DFT results

ordered CdSn<sub>0.5</sub>Ge<sub>0.5</sub>As<sub>2</sub> (space group P1) by PET-OMat-S (machine-learned potential) -> VRH shear modulus G 18.95 GPa, Hill-averaged Young's modulus 49.96 GPa, maximum zone-centre phonon frequency ω<sub>max</sub> of the modelled cell 238.2 cm^-1, energy relative to the I-4 ordering 43.69 meV per atom, Poisson's ratio from the Hill-averaged bulk and shear moduli 0.318, longitudinal wave velocity of the polycrystalline aggregate 3.678 km s⁻¹